NpSe2S (P21/m) | r²SCAN+rVV10 | in-plane m_e* 5.9 mₑ | m*_DOS (electrons) 10 mₑ | effective DOS N_c (T = 300 K) 8.2e+20 per cm³ | ΔE to next CB (same spin) 0.00 eV | effective mass of a hole (m*_h) 0.38 mₑ | m_h* (∥ layers) 0.26 mₑ
Rb5NpO6 (C2/m) | r²SCAN | Np-site V_zz -5.97 ×10²¹ V/m² | EFG asymmetry parameter η at the Np site 0.29
BaTh(PO4)2 (C2/c) | HSE | calculated E_gap 7.5 eV
LaY2Sn (Cmcm) | r²SCAN | Drude plasma frequency 1.80 eV | rms electron group velocity at E_F 2.29 ×10⁵ m/s | electrical resistivity times electron MFP 37.8 ×10⁻¹⁶ Ω m² | minimum unscreened plasma frequency 1.48 eV | largest intraband plasma frequency 1.96 eV | ρλ product along the best axis 31.0 ×10⁻¹⁶ Ω m²